Calculated properties

gas-phase reaction Si(NMe2)3(NiPr2) → SiH(NMe2)3 + iPrN=CMe2 / r²SCAN-D4//PBE0-D3(BJ) (remark: not checked against measurements) / Δ‡H at 298 K (one step) 288.0 kJ/mol
gas-phase reaction CH3CH2OH + Si(OH)3(Si(OH)3) → SiH(OH)3 + Si(OH)3(OCH2CH3), second reactant: a molecular model of an oxygen vacancy, which is an Si-Si bond; surface modeled: silica / ωB97M-V//ωB97X-D3(BJ) (remark: not checked against measurements) / activation enthalpy at 298 K relative to the separated reactants on the singlet surface 88.5 kJ/mol
gas-phase reaction Ge(NEtMe)4 + NH3 → Ge(NH2)(NEtMe)3 + HNEtMe / ωB97M-V//PBE0-D3(BJ) (remark: not checked against measurements; the barrier from the reactants' complex may be much higher) / ΔH^‡ at 298 K for one step, referenced to isolated reactants 135.5 kJ/mol / apparent Gibbs free energy barrier of the single step at 298 K and 1 bar, relative to infinitely separated reactants 181 kJ/mol / apparent Gibbs free energy barrier of the single step at 500 K and 1 bar, relative to infinitely separated reactants 212 kJ/mol / apparent Gibbs free energy barrier of the single step at 700 K and 1 bar, relative to infinitely separated reactants 242 kJ/mol
the gas-phase ligand exchange Pt(acac)2 + AlCl3 → Pt(acac)Cl + Al(acac)Cl2, acac: acetylacetonate / r²SCAN-D4//ωB97X-D3(BJ) (remark: not checked against measurements) / activation enthalpy at 298 K relative to the separated reactants on the singlet surface 18.7 kJ/mol
gas-phase reaction AsI3 + NH3 → AsI2(NH2) + HI / r²SCAN-D4//PBE0-D3(BJ) (remark: not checked against measurements; the saddle lies below the separated products; the barrier from the reactants' complex may be much higher) / ΔH^‡ at 298 K for one step, referenced to isolated reactants 46.5 kJ/mol
gas-phase reaction SiCl(CH3)3 + SiH3OSiOSiH3 → Si(CH3)3(SiCl(OSiH3)2), second reactant: a molecular model of a twofold Si, which is a silylene; surface modeled: silica / r²SCAN-D4//ωB97X-D3(BJ) (remark: not checked against measurements) / activation enthalpy at 298 K relative to the separated reactants on the singlet surface 42.6 kJ/mol
gas-phase reaction Sn(OMe)4 → SnH(OMe)3 + HCHO / CCSD(T)//PBE0-D3(BJ) (remark: not checked against measurements) / Δ‡H at 298 K (one step) 211.6 kJ/mol
gas-phase reaction Co(acac)(cod) + H2 → CoH(cod) + Hacac, acac: acetylacetonato, cod: 1,5-cyclooctadiene / ωB97M(2)//PBE0-D3(BJ) (remark: not checked against measurements; the saddle lies below the separated products; a ground state's spin is unsure; oxidative addition wasn't searched) / ΔH^‡ at 298 K for one step, referenced to isolated reactants 107.7 kJ/mol
gas-phase reaction Sn(NMe2)4 + H2S → Sn(NMe2)3(SH) + HNMe2 / CCSD(T)//PBE0-D3(BJ) (remark: not checked against measurements; the reactants first form a complex; the barrier from the reactants' complex may be much higher) / ΔH^‡ at 298 K for one step, referenced to isolated reactants -3.4 kJ/mol
the gas-phase reaction HfCp2Cl2 + Si(O)(OSiH3)2 → Hf(OSi(OSiH3)2(cyclo[CHCHCHCHCH]))CpCl2, second reactant: a molecular model of a silanone, which is an Si=O; surface modeled: silica / r²SCAN-D4//ωB97X-D3(BJ) (remark: not checked against measurements) / activation enthalpy at 298 K relative to the separated reactants on the singlet surface 29.3 kJ/mol
gas-phase reaction SiH3(NEt2) + NH3 → SiH3(NH2) + HNEt2 / r²SCAN-D4//PBE0-D3(BJ) (remark: not checked against measurements; the barrier from the reactants' complex may be much higher) / ΔH^‡ at 298 K for one step, referenced to isolated reactants 90.2 kJ/mol
gas-phase abstraction Rh(acac)3 + OH → Rh(CH3C(O)CHC(CH2)O)(acac)2 + H2O, acac: acetylacetonate / ωB97M-V//ωB97X-D3(BJ) (remark: this method missed its lab check on activation energies) / doublet TS enthalpy relative to isolated reactants (T = 298 K) -9.2 kJ/mol
gas-phase protolysis Ru(EtCp)2 + HI → Ru(EtCp)I + EtCpH, EtCpH: 1-ethylcyclopentadiene / PW6B95-D3(BJ)//ωB97X-D3(BJ) (remark: the same calculation in ωB97M-V missed its lab check on activation energies; the saddle lies below the separated products) / activation enthalpy at 298 K relative to the separated reactants on the singlet surface 97.4 kJ/mol
gas-phase reaction WOCl4 + HCOOH → WO(HCOO)Cl3 + HCl / r²SCAN-D4//ωB97X-D3(BJ) (remark: the same calculation in ωB97M-V missed its lab check on activation energies; the saddle lies below the separated products) / activation enthalpy at 298 K relative to the separated reactants on the singlet surface -9.6 kJ/mol
gas-phase reaction P(vinyl)3 → PH(vinyl)2 + C2H2 / ωB97M-V//PBE0-D3(BJ) in PySCF (remark: not checked against measurements) / Δ‡H at 298 K (one step) 292.6 kJ/mol
gas-phase reaction GeCl4 + HF → GeFCl3 + HCl / r²SCAN-D4//PBE0-D3(BJ) (remark: not checked against measurements; the barrier from the reactants' complex may be much higher) / ΔH^‡ at 298 K for one step, referenced to isolated reactants 94.2 kJ/mol
gas-phase reaction RuBr3 + SiH4 → RuHBr2 + SiH3Br / CCSD(T)//PBE0-D3(BJ) (remark: not checked against measurements; the program warned about an electronic state; oxidative addition wasn't searched) / ΔH^‡ at 298 K for one step, referenced to isolated reactants -17.2 kJ/mol
the gas-phase reaction Sc(NEtMe)3 + H2O → Sc(NEtMe)2(OH) + HNEtMe / CCSD(T)//ωB97M-V (remark: not checked against measurements; the saddle lies below the separated products; the reactants first form a complex; the barrier from the reactants' complex may be much higher) / ΔH^‡ at 298 K for one step, referenced to isolated reactants -90.2 kJ/mol
gas-phase reaction CH3NHCN → CH2NCN + H2 / ωB97M-V//PBE0-D3(BJ) (remark: this method missed its lab check on main-group barriers) / one-step enthalpy of activation, 298 K 397.3 kJ/mol
gas-phase reaction Sb(OMe)3 → SbH(OMe)2 + HCHO / ωB97M-V//PBE0-D3(BJ) (remark: not checked against measurements) / Δ‡H at 298 K (one step) 197.0 kJ/mol / ΔG^‡ for one step at 298 K, 1 bar 200 kJ/mol / ΔG^‡ for one step at 500 K, 1 bar 201 kJ/mol / ΔG^‡ for one step at 700 K, 1 bar 203 kJ/mol
gas-phase reaction IrCl3 + H2 → IrHCl2 + HCl / PBE0-D3(BJ)//ωB97M-V (remark: not checked against measurements; oxidative addition wasn't searched) / ΔH^‡ at 298 K for one step, referenced to isolated reactants 22.0 kJ/mol
gas-phase ligand-transfer reaction between MoO2Cl2 and SiH3N(CH3)2 that yields MoO2(N(CH3)2)Cl and SiH3Cl / PBE0-D3(BJ)//ωB97X-D3(BJ) (remark: not checked against measurements) / activation enthalpy at 298 K relative to the separated reactants on the singlet surface 13.4 kJ/mol
gas-phase reaction BiH2(NiPr2) → BiH2(NHiPr) + propene / CCSD(T)//PBE0-D3(BJ) (remark: not checked against measurements) / Δ‡H at 298 K (one step) 248.6 kJ/mol
gas-phase reaction GeCl3(NHMe) → GeHCl3 + HN=CH2 / CCSD(T)//PBE0-D3(BJ) (remark: not checked against measurements) / Δ‡H at 298 K (one step) 324.7 kJ/mol